Calculated properties

Q: What does r2SCAN meta-GGA give for Ba2O5Sc2 (P4/mmm)?
A: The mass density is 5.23 g/cm3, the energy relative to the most stable decomposition products is 48 meV/atom and the cohesive energy is 6.32 eV atom⁻¹.

Task: estimate the r2SCAN meta-GGA result for tin monoarsenide (P6_3/mmc).
Answer: mass density 6.65 g/cm3, cohesive energy 3.07 eV atom⁻¹ and DOS(E_F) 0.24 per eV per atom

Task: estimate the GGA-PBEsol result for C4N5Nb5Sc4 (P-3m1).
Answer: mass density 6.41 g/cm3, energy relative to the most stable decomposition products 22 meV/atom and DOS(E_F) 0.27 per eV per atom

Q: What does r2SCAN meta-GGA give for Ag6SiZn2 (Imm2)?
A: The mass density is 9.18 g/cm3, the cohesive energy is 2.72 eV atom⁻¹ and the DOS(E_F) is 0.238 per eV per atom.

Q: What does r2SCAN+rVV10 give for CsTaI6 (C2/c)?
A: The mass density is 5.52 g/cm3, the energy relative to the most stable decomposition products is -30 meV/atom and the cohesive energy is 3.11 eV atom⁻¹.

Task: estimate the r2SCAN meta-GGA result for Ge4Mo8Sc9Si12Ta3 (Pm).
Answer: mass density 6.65 g/cm3, energy relative to the most stable decomposition products 53 meV/atom, cohesive energy 5.62 eV atom⁻¹ and DOS(E_F) 0.36 per eV per atom

Task: estimate the r2SCAN meta-GGA result for Ac3Ag3As4 (I-43d).
Answer: mass density 8.47 g/cm3 and cohesive energy 3.96 eV atom⁻¹

Task: estimate the r2SCAN+rVV10 result for ScBeAsS (P3m1).
Answer: mass density 3.73 g/cm3, energy relative to the most stable decomposition products 123 meV/atom and cohesive energy 4.86 eV atom⁻¹